Computed values

HSE06-D3(BJ)//r2SCAN+rVV10 run on (101)-oriented alpha-cristobalite SiO2 with a silanol number of 4.9 OH/nm2 (all single silanols), reaction O-SnMe3* + NH3 → O-SnMe2(NH2)* + CH4 (co-reactant's ligand exchange; following O-H* + SnMe4 → O-SnMe3* + CH4; the grafted Sn is bonded to one O of the surface), 1.63 nm² supercell (remark: not checked against measurements) finished: E(pre-reaction complex) − E(surface) − E(gas-phase reactant) = -0.67 eV, net energy change from isolated reactants to isolated products = -0.53 eV, relative energy of the adsorbed product state before desorption (separated reactants = 0) = -0.68 eV, desorption energy E_des of the gaseous product = 0.15 eV
HSE06-D3(BJ)//r2SCAN+rVV10 run on clean Si(001)-2x1, reaction SiH3Cl(g) → SiH3* + Cl* (dissociative adsorption; the two halves go to facing atoms of two dimer rows) at whichever two nearby dimer atoms give the lowest path (bare Si and bare Si), 2.36 nm² surface cell (remark: not checked against measurements) finished: adsorption energy before reaction, E(adsorbed) − E(separated) = -0.69 eV
RPBE//r2SCAN+rVV10 run on Br-terminated Ge(100)-(2×1) (one Br per dimer atom), etch step (*Ge)2(*GeBr)GeBr + H2O(g) → (*Ge)2(*GeBr)Ge(OH) + HBr(g) (H2O replacing Br), 1.28 nm² surface cell (remark: not checked against measurements) finished: E_ads = E(surface + reactant) − E(surface) − E(reactant) = 0.17 eV, net energy change from isolated reactants to isolated products = 0.54 eV, relative energy of the adsorbed product state (separated reactants = 0) = 0.52 eV, desorption energy of the gas-phase product = 0.02 eV